## the reaction Mo(PhEt)2* → Mo(PhEt)* + PhEt* on Mo(321) precovered with 9.0 NH per nm², 1.67 nm² cell, PhEt: ethylbenzene
r2SCAN+rVV10//rev-vdW-DF2 results
remark: the same calculation in rev-vdW-DF2 missed its lab check on clean surfaces' barriers; the saddle has no imaginary mode on a rigid slab; the layer rearranges into a higher form than its reference, and a lower one may exist; the search may have missed a lower arrangement of the layer; getting through the layer probably has a higher barrier; it binds differently on the clean surface; the top lies below the separated reactants or products
difference in gas-referenced transition-state energy between the covered and clean surfaces (covered − clean): 4.92 eV

## 4H-SiC (P63mc), B on C's site next to a vacancy of Si, on the hexagonal site of C and the hexagonal site of Si, net spin 0 μB at charge +1 and 1 μB at charge 0
DD-r2SCAN results
remark: one charge is never the lowest (negative U); the same atoms are lower as another defect; the spin is unsure; it has rearranged away from the named sites; the carrier changes its orbital on the way; from an extrapolated curve; such barriers missed their lab check, and real ones can be far lower
classical electron-capture energy barrier from the crossing of the configuration-coordinate curves, initial charge +1: 0.16 eV

## the aqueous cleavage of the Ge-Si bond of Ge(OH)2-Si on an edge of a ten-atom cage cut from silicon and capped with H, as on a (100) face, with Si elsewhere (a cluster model of SiGe) by OH⁻, 3 further explicit waters, etchant at 1 mol/L, associative path
ωB97M-V/C-PCM//B3LYP-D4 results
remark: this method missed its lab check; no saddle was found, so a constrained structure stands in for it
Gibbs energy of the Ge–Si cleavage transition state (TS2) at 25 °C measured from the reactants at infinite separation: 37.6 kJ/mol

## zinc oxide, iridium substitutional on zinc (Ir_Zn), charge 0, spin 3/2, about C3v symmetry, nucleus: O with 3 Zn at 1.96 to 1.97 Å and 1 Ir at 2.15 Å, 2.15 Å from the atom with the most spin, mean of 3 alike
HSE06 results
oxygen-17 hyperfine interaction tensor eigenvalue closest to zero: -18.2 MHz
intermediate-magnitude principal value of the ¹⁷O hyperfine tensor: -18.3 MHz
¹⁷O principal hyperfine coupling constant (largest in magnitude): -29.2 MHz
core contribution to the ¹⁷O Fermi contact term: 5.83 MHz

## amorphous InGaZnO_x (In/Ga/Zn molar ratio 1/2/1), O atom (bonded to 3 Ga and 1 Zn at 1.87 to 2.28 Å), defect-free, quenched sample 7
r²SCAN results
remark: such values missed their lab check; a learned potential made the glass
C_Q (e²qQ/h) of ¹⁷O: 3.18 MHz
quadrupolar asymmetry: 0.55

## amorphous Ga-Zn mixed oxide with a molar Ga-to-Zn ratio of 1:5, O atom (bonded to 1 Ga and 2 Zn; 3.18 Å from the defect) at an O vacancy (charge 0; the missing O was bonded to 1 Ga and 3 Zn; nearest metals Zn at 1.6 Å, Ga at 1.6 Å, Zn at 2.4 Å, Zn at 2.4 Å and Ga at 3.2 Å)
r²SCAN results
remark: not checked against measurements; a learned potential made the glass; with the core hole its sign may differ
initial-state ΔBE(O 1s) vs. the O mean in the defect-free film: -0.01 eV
defect-induced initial-state shift in the O 1s binding energy of the same atom: 0.15 eV

## BCl₃ on unpassivated IrO₂(110), coverage 0.83 per nm², reacted: split into BCl2 (on Ir and O) and Cl (on Ir), 1 B-Cl bond opened
rev-vdW-DF2 results
remark: the same calculation in r2SCAN+rVV10 missed its lab check; the thin slab distorts; other products may be lower
E_ads for reactive adsorption from the gas phase (negative if exothermic): -3.49 eV

## polar dissociation channel e⁻ + LaCl₃(THF)(g) → LaCl₂(THF)⁺(g) + Cl⁻(g) + e⁻, thf: tetrahydrofuran
r2SCAN-D4//ωB97X-D3(BJ) results
remark: not checked against measurements
thermochemical reaction threshold ΔE(0 K): 6.88 eV

## C-type scandium oxide, nitrogen-vacancy pair (N_O–V_Sc), charge -3, C1 symmetry, local vibrational mode: the only one found about its light atoms, mainly a stretch of Sc-N
RPBE at r2SCAN's lattice results
remark: its lab check passed, but had no case like this; the defect has a further local mode, which wasn't calculated; may lie within the host's longitudinal optical band
mode frequency (harmonic): 715 cm^-1

## H-terminated Si₀.₅Ge₀.₅(100)-(2×1) (one H per dimer atom) after addition of 4.9 HCl per nm², recoil ejection of SiHCl2 from the surface, kick along the outward normal to the group SiHCl2 as a whole, which has 1 Si-Ge bond to the surface and whose Si lies 2.42 Å below the highest atom, 1.22 nm² cell at 0 K, one trajectory after a recoil of 2.918 eV
r2SCAN molecular dynamics results
remark: may be off, as the trajectory didn't conserve energy well
largest substrate-atom displacement u_max at the instant the emitted SiHCl₂ gets clear: 0.52 Å

## (001)-oriented polar orthorhombic ZrO₂ (space group Pca2_1) between short-circuited (110)-oriented tungsten electrodes, 8 cation planes thick, bcc W strained to fit the film, abrupt single-domain model, polarization counted from cubic fluorite, with 1 O added for each outermost cation at its top interface, polarized toward the top interface, at the interface that the polarization points away from
r2SCAN+rVV10 results
remark: not checked against measurements
interface distance d from the film's terminal cations to the electrode's first atomic layer: 2.78 Å
out-of-plane buckling of the electrode's atomic layer adjacent to the film: 0.23 Å
areal charge density σ of the nearer electrode half from Bader analysis: 3.06 e/nm²
average Bader charge of the film's outermost O atoms: -1.26 e
height of the film's outermost O atom relative to its last cation plane: 1.38 Å

## InSb (F-43m) with Si replacing 3.12% of the In atoms (4.5×10²⁰ cm⁻³), periodic array of neutral dopants, at the undoped r2SCAN+rVV10 lattice, no spin-orbit coupling
TASK on r2SCAN geometries results
remark: not checked against measurements
number of free electrons donated by each dopant atom: 1

## α-cristobalite SiO₂(101) with 4.9 Q³ silanols/nm², O atom (in C2H5OSb; bonded to C and Sb) of the adsorbed product of the step O-Sb(OEt)2* + H → O-Sb(OEt)* + EtOH (earlier: Sb(OEt)3 binds at O-H and loses OEt as EtOH), coverage 0.61 per nm²
HSE06 ΔSCF on r2SCAN+rVV10 geometries results
remark: its lab check passed, but had no case like this; the product may have lower forms; less sure, as electrons probably drifted into a level that the hole pulls down
O 1s binding energy (referenced to the vacuum level of the adsorbate-free surface, calibrated to one measured line): 536.66 eV
binding energy offset of the oxygen 1s photoemission peak from the substrate's own peak: -1.29 eV

## c-boron nitride, chromium substitutional on boron (Cr_B), charge -1, spin 2, about Cs symmetry, nucleus: N with 3 B at 1.50 to 1.51 Å and 1 Cr at 1.84 Å, 1.84 Å from the atom with the most spin
HSE06 results
PAW-sphere p spin population of the atom: -0.024 electrons

## a 4-atom Mg cluster on Co(0001), lowest form found, unreacted with the surface
RPBE results
remark: the same calculation in r2SCAN+rVV10 missed its lab check; a larger cell may hold a lower, longer shape
−E_form per atom of the adsorbed cluster, relative to isolated adatoms (positive = stable): 0.04 eV
E_form per atom (vs. bulk metal): -0.28 eV
per-atom atomization energy of the supported cluster, to free atoms and the bare surface: 1.61 eV
E_frag (2 + 2 atoms, fragments adsorbed): 0.13 eV

## amorphous Ni45Al30C25, melt-quenched
r2SCAN on PBEsol geometries results
remark: some light atoms bonded to each other; not fully relaxed; a learned potential made the glass
approximate nickel share of the summed partial densities of states at the Fermi energy: 84 %
approximate aluminum share of the summed partial densities of states at the Fermi energy: 6 %
approximate carbon share of the summed partial densities of states at the Fermi energy: 10 %

## aluminum nitride, scandium-zirconium pair (Sc_Al–Zr_Al), charge -1, spin 1, about Cs symmetry, nucleus: Al with 4 N at 1.84 to 1.90 Å, 3.19 Å from the atom with the most spin, mean of 2 alike
PBEsol on HSE06 geometries results
²⁷Al nuclear quadrupole coupling constant (NQCC): -2.91 MHz
spin density integrated over the atom's Voronoi cell: 0.009 electrons

## CdI2-type hafnium disulfide, interstitial manganese (Mnᵢ), in the growth that favours it most, with chemical potentials relative to the elements of -0.48 eV for Mn
r2SCAN+rVV10 with HSE06 band edges results
remark: a lower state may be missing; the defect may not keep this charge in a larger cell; not checked against measurements
E_form at the VBM (q = +3): -2.71 eV

## ZnInGaO4 (R3m), Be on Zn's site, ordered model, neutral, averaged over directions
PBEsol (partly with r2SCAN force constants) + T-matrix and Boltzmann transport results
remark: the same calculation in r2SCAN missed its lab check; the real, disordered material conducts heat much less well
critical defect density n_c for a 10% loss of lattice thermal conductivity (LTC) at 300 K: 1e+20 per cm³

## hydroxylated m-HfO₂(1̄11) surface with terminal OH, bridging OH and H₂O coverages of 2.3, 2.3 and 2.3 nm⁻², surface O atom (bonded to H and Hf, and to Mo of the adsorbate; accepting an H bond from O; level with the adsorbate-free surface's top heavy atom) beside intact adsorbed MoO2Cl2, coverage 0.76 per nm²
PBEsol ΔSCF on r2SCAN+rVV10 geometries results
remark: its lab check passed, but had no case like this; a bond of the surface opens
O 1s binding energy (referenced to the vacuum level of the adsorbate-free surface, calibrated to one measured line): 536.50 eV
binding energy offset of the oxygen 1s photoemission peak from the substrate's own peak: 1.62 eV

## amorphous InGaZnO_x (In/Ga/Zn molar ratio 3/1/1), O atom (bonded to 3 In and 1 Zn; 3.64 Å from the defect) at interstitial H (charge -1; as H on metal; nearest metals In at 1.8 Å, In at 2.2 Å, In at 2.8 Å, Ga at 3.6 Å and In at 3.6 Å)
LAK on r2SCAN geometries results
remark: such values missed their lab check; a learned potential made the glass; the structure isn't a minimum in HSE06; usually not the lowest form at this charge; includes a lasting rearrangement of the glass
C_Q (e²qQ/h) of ¹⁷O: 3.53 MHz

## sapphire (alumina), selenium substitutional on oxygen (Se_O), charge +1, spin 1/2, about C2 symmetry, nucleus: O with 4 Al at 1.83 to 2.11 Å, 2.77 Å from the atom with the most spin, mean of 2 alike
r2SCAN on HSE06 geometries results
remark: this charge is never the stable one; in a test radical the isotropic part was over 25% off the all-electron value
¹⁷O A_iso: -6.26 MHz
A_dip(¹⁷O) (A∥ = A_iso + 2A_dip): -2.91 MHz

## adsorbate-free Au (111) facet, C atom (in C3H9Si; bonded to 3 H and Si; one of 3 alike) of the adsorbed product of the step SiMe3(NMe2) → SiMe3* + NMe2*, coverage 0.86 per nm²
PBEsol ΔSCF on r2SCAN+rVV10 geometries results
remark: not checked against measurements; the real surface's full reconstruction is left out; the product may have lower forms
core-level C 1s binding-energy shift (relative to C bonded to 3 H and Si in gaseous SiMe3(NMe2), after adding the adsorbate-free surface's work function): -0.89 eV

## H⁺ release from aqueous [Sr(HSO₄)(H₂O)₇]⁺ to form dissolved [Sr(SO₄)(H₂O)₇], ligand, in any protonation state: sulfate
PBE0-D3(BJ)/SMD//B3LYP-D4 with no outer waters and a literature proton hydration energy results
remark: the same calculation in ωB97M-V/SMD missed its lab check; the method's mean absolute error on like measurements is 4.1 log units
acid dissociation constant (pKa) at 25 °C: 2.9